| crystal | symmetry | functional | result | experiment |
|---|---|---|---|---|
| Ba₃SrAl₂Nb₂O₁₂ | I4mm | r2SCAN meta-GGA | calculated density 6.104 g/cm^3; mean NN distance 2.120 Å; cell length a 5.647 Å; cell parameter along the c axis 15.89 Å; average distance from Sr to its 12 nearest neighbors 2.807 Å; average distance from Ba to its 12 nearest neighbors 2.830 Å | - |
| AlBN₂ | Amm2 | rVV10 | calculated density 2.437 g/cm^3; mean NN distance 1.559 Å; cell length a 6.451 Å; b-axis lattice constant 8.494 Å; cell parameter along the c axis 4.910 Å; average distance from B to its 3 nearest neighbors 1.497 Å | - |
| hafnium silicate (HfSiO₄) | P2 | DFT (PBEsol) | calculated density 4.549 g/cm^3; mean NN distance 1.709 Å; cell length a 5.580 Å; b-axis lattice constant 5.762 Å; cell parameter along the c axis 9.345 Å; lattice angle β of the conventional cell 99.55 degrees | HfSiO4 (zircon type (hafnon), I41/amd): density = 6.95 g/cm³ (synthetic) |
| Sc4AlGaN6 | Cm | DFT (PBEsol) | calculated density 4.770 g/cm^3; mean NN distance 2.151 Å; cell length a 15.97 Å; b-axis lattice constant 3.094 Å; cell parameter along the c axis 5.358 Å; lattice angle β of the conventional cell 108.6 degrees | - |
| Cs₂Pd₂PtSe₄ | Fmmm | r2SCAN meta-GGA | calculated density 6.146 g/cm^3; mean NN distance 2.770 Å; cell length a 6.524 Å; b-axis lattice constant 11.38 Å; cell parameter along the c axis 14.41 Å; average distance from Pd to its 4 nearest neighbors 2.481 Å | - |
| NbMoSi3C5 | Cm | r2SCAN meta-GGA | calculated density 4.752 g/cm^3; mean NN distance 1.916 Å; cell length a 16.70 Å; b-axis lattice constant 3.105 Å; cell parameter along the c axis 4.675 Å; lattice angle β of the conventional cell 106.1 degrees | - |
| Cu₂Ti₃CrS₈ | R-3m | DFT (PBEsol) | calculated density 4.046 g/cm^3; mean NN distance 2.268 Å; cell length a 6.920 Å; cell parameter along the c axis 17.20 Å; average distance from Ti to its 6 nearest neighbors 2.421 Å; average distance from Cr to its 6 nearest neighbors 2.382 Å | - |
| Al₈AsPSb₆ | Amm2 | r2SCAN meta-GGA | calculated density 3.990 g/cm^3; mean NN distance 2.548 Å; cell length a 8.542 Å; b-axis lattice constant 8.523 Å; cell parameter along the c axis 12.03 Å; average distance from P to its 4 nearest neighbors 2.436 Å | - |